[r2SCAN-D4//ωB97X-D3(BJ)] gas-phase dissociative ionization e⁻ + FeCp(SiH3)(CO)2 → FeCp(CO)2 + SiH3⁺ + 2 e⁻ (remark: not checked against measurements; the double hybrid and the other functionals disagree): thermodynamic threshold energy at 0 K = 10.85 eV
[HSE06 (relaxed in HSE06)] H_i defect in amorphous In-Zn oxide, cation ratio In:Zn = 1:1 (remark: a learned potential made the glass; not checked against measurements; only 6 of 28 sites gave a value; in r2SCAN it would probably ionise first at some sites; a larger cell would probably lower r2SCAN's barrier at most sites): SD over sites of the lowest one-hop barrier from H on a metal to a hydroxyl, charge state -1 = 0.20 eV
[PBEsol Born charges] otherwise H-covered Si(110), cell's unreacted Si-H bonds (8, held in place) around the step SiH3Cl(g) → SiH3* + Cl* (at two bonded surface atoms (bare Si and bare Si)), 1.3 nm² cell (remark: not checked against measurements; the product may have lower forms; rough, from few k-points): total integrated IR intensity of their stretching bands after the step (out-of-plane polarization) = 43 km/mol
[r2SCAN+rVV10] atomic S adsorbed on amorphous Al2O3 with 7.2 OH per nm², coverage 0.90 per nm² (remark: one small patch, and a learned potential made the glass; the surface is metastable, as it has a lower form; at best metastable, as a reacted form is lower in r2SCAN+rVV10): surface deformation energy = 0.60 eV, adsorbate-surface interaction energy relative to the deformed fragments = -2.15 eV, nonlocal correlation contribution to the adsorption energy (dispersion) = -0.15 eV, adsorption-induced change in zero-point energy = 0.04 eV, largest harmonic wavenumber of the adsorbed species = 624 1/cm
[HSE06] (331)/[1-10] symmetric tilt GB of rutile SnO2 (remark: from thin grains and few k-points, so it can be tenths of an eV off; the two grains' band edges are offset, which narrows the gap; a lower structure may exist): computed bandgap = 2.35 eV, highest occupied level relative to the bulk VBM = 0.31 eV, lowest unoccupied state energy referenced to the bulk conduction-band minimum = -0.01 eV
[r2SCAN+rVV10] adsorbate-free c(4×4)β GaAs(001), neutral P atom on As's site, in-plane supercell area 1.28 nm²: avg. P-host bond length (top atomic layer) = 2.40 Å, mean length of the P atom's bonds to the host (in the second atomic layer (a fourfold site next to two anions)) = 2.41 Å, mean length of the P atom's bonds to the host (in the second atomic layer (a threefold site next to one anion)) = 2.36 Å, mean length of the P atom's bonds to the host (in the fourth atomic layer) = 2.34 Å, average P–host bond length for P in the sixth atomic layer = 2.38 Å, mean length of the P atom's bonds to the host (in the eighth atomic layer) = 2.38 Å
[r2SCAN] baddeleyite-type hafnium oxide, interstitial boron, spin magnetic moments of 1 and 0 μB in charge states -2 and -3, respectively, metastable in charge state -3 (remark: one charge is never the lowest (negative U); the host also self-traps holes; such values missed their lab check): luminescence band width at 0 K for capture of a hole by the defect with charge -3 = 0.48 eV
[rev-vdW-DF2] CH2CCH2/Mo(321): shortest interfacial C–Mo bond, adsorbate C to surface Mo = 2.15 Å, shortest interfacial H–Mo bond, adsorbate H to surface Mo = 2.02 Å, max. C-H bond length (adsorbate) = 1.16 Å, longest intra-adsorbate C-C bond length = 1.49 Å
[PW6B95-D3(BJ) on a saddle from the learned potential OrbMol-v2] oxidative addition CuCl(g) + CH3CH2I(g) → Cu(C2H5)ClI(g) (remark: not checked against measurements; DFT didn't confirm this saddle; backside and radical paths weren't searched): relative electronic energy ΔE of the singlet TS (separated reactants as zero) = -55.3 kJ/mol
[B2GP-PLYP-D3(BJ)//ωB97X-D3(BJ)] gaseous MnI(CO)3, name: tricarbonyliodomanganese (remark: not checked against measurements; a ground state's spin is unsure; spin-contaminated): EA_ad = 1.64 eV
[ωB97M-V//ωB97X-D3(BJ)] gaseous Hf(OMe)4(AsH3), name: (arsine)tetramethoxohafnium: energy of the rearranged cation relative to the cation at the neutral geometry = -2.16 eV
[CCSD(T)//ωB97X-D3(BJ)] gas-phase electron-impact dissociative ionization La(SiH3)Cl2 + e⁻ → SiH3⁺ + LaCl2 + 2e⁻ (remark: not checked against measurements): thermodynamic threshold energy at 0 K = 10.46 eV